Calculated properties

When a Ga vacancy with added 2 H near the interface of SiO2 on the polar faces of GaN (d = 3.3 Å into GaN, interface 1: Ga-polar GaN(0001)/SiO₂) is calculated with TASK (remark: one site in one model; one charge is only metastable; a broken-symmetry spin state; the same calculation in HSE06 missed its lab check), the energy of the +1/0 transition level relative to the valence-band edge of GaN is -0.15 eV.
When F on N's site with added H near the interface of Al2O3 on GaN(0001) (d = 6.2 Å into GaN, interface 1: Ga-polar GaN(0001)/Al₂O₃) is calculated with HISS (remark: one site in one model; a metastable level in HSE06; its depth differs with its charge; the same calculation in HSE06 missed its lab check), the energy of the +3/+2 transition level relative to the valence-band edge of GaN is 2.98 eV and the energy of the +2/+1 transition level relative to the valence-band edge of GaN is 0.41 eV.